Computed values

compound, system, method, "shortest Ni-Si distance (adsorbate Ni, surface Si) [Å]", nearest-neighbor distance from adsorbate Ni to surface Ni [Å], "shortest C-Si distance (adsorbate C, surface Si) [Å]", longest Ni-C bond length in the adsorbate [Å], max. C-C bond length (adsorbate) [Å]
Ni(CH2CHCH2)2 adsorbed on Si-terminated NiSi2(111) precovered with 2.6 N(CH3)2 per nm², 1.15 nm² cell, rev-vdW-DF2, 2.36, 2.54, 1.93, 2.22, 1.49